Calculated properties

Within r2SCAN+rVV10, the reaction In-O + H2O → In-OH + H-O of one molecule with one In-O bond in vitreous InGaZnO4 (at one 2.27 Å bond picked as typical, with the attacked In bonded to 6 O, and the leaving O to 2 Ga, 1 Zn and 1 In at angles of 95°, 96° and 96° to the bond, with the molecule beside it, before it reacts) (remark: a learned potential made the glass; other bonds change too) is found to have an atoms-in-molecules (AIM) charge on the In undergoing attack of 1.94 e, an AIM charge on the departing oxygen atom of -1.30 e, an AIM charge on the oxygen atom from the reactant molecule of -1.32 e and a Bader charge on the transferred H atom of 0.61 e.